DFT results

Task: estimate the r2SCAN meta-GGA result for a Zn atom (bonded to 4 O; 3.80 Å from the defect) at an O vacancy holding one H (charge -1; as H on metal; the missing O was bonded to 4 In; nearest metals In at 2.0 Å, In at 2.2 Å, In at 2.3 Å, In at 2.6 Å and Zn at 3.5 Å) in amorphous indium zinc oxide with an atomic In:Zn ratio of 2:1 (remark: not checked against measurements; a learned potential made the glass; it may ionize in a larger cell; metals trap two of the electrons, and in HSE06 such forms are almost never as stable as charge +1; without the cell's charged background, about 0.2 eV higher per unit of positive charge; with the core hole its sign may differ).
Answer: initial-state zinc 1s core-electron binding energy minus its mean value in the film without defects -0.35 eV and initial-state Zn 1s core-level shift (CLS) from the same atom's binding energy in the pristine structure -0.15 eV

Q: What does HSE06 hybrid DFT give for Pd at an interstitial site (Pd<sub>i</sub>) in inverse spinel dizinc stannate (P4<sub>1</sub>22, tetragonal) (with the pure elements as reservoirs) (remark: a lower state may be missing; a hybrid suits this metal reservoir poorly; not checked against measurements)?
A: The E<sub>form</sub> (E<sub>F</sub> at midgap) is 2.65 eV, the energetically most favorable charge state, Fermi level halfway between VBM and CBM is 2 e, the formation energy in the +4 charge state with the Fermi level at the valence band maximum is -2.51 eV, the formation energy in the +3 charge state with the Fermi level at the valence band maximum is -1.89 eV, the formation energy in the +2 charge state with the Fermi level at the valence band maximum is -0.66 eV and the formation energy in the +1 charge state with the Fermi level at the valence band maximum is 1.31 eV.

Task: estimate the r2SCAN meta-GGA result for an In atom (with a share of the trapped electrons; neighbours O at 2.13, 2.19 and 2.36 Å; nearest metal Zn at 2.66 Å; 3.1 Å from the defect) at interstitial H (charge -1; as a hydroxyl; nearest metals Zn at 2.3 Å, Zn at 2.6 Å, In at 2.7 Å, In at 2.7 Å and In at 3.0 Å) in amorphous In-Zn oxide (In:Zn = 5:1) (remark: not checked against measurements; a learned potential made the glass; it may ionize in a larger cell; metals trap two of the electrons, and in HSE06 such forms are almost never as stable as charge +1; includes a lasting rearrangement of the glass; without the cell's charged background, about 0.2 eV higher per unit of positive charge; with the core hole its sign may differ).
Answer: initial-state indium 1s core-electron binding energy minus its mean value in the film without defects 0.42 eV and initial-state In 1s core-level shift (CLS) from the same atom's binding energy in the pristine structure 0.08 eV

Q: What does PBEsol on HSE06 geometries give for a substitutional vanadium impurity at the Si site in zincblende carborundum (3C polytype, charge 0, spin 1/2, about D2d symmetry, nucleus: Si with 4 C at 1.88 to 1.89 Å, 3.09 Å from the atom with the most spin, mean of 4 alike) (remark: not a gapped ground state in this method; the isotropic part lacks core polarization)?
A: The isotropic part of the ²⁹Si hyperfine tensor is -0.31 MHz and the anisotropic ²⁹Si hyperfine constant b (A∥ = a + 2b) is -0.22 MHz.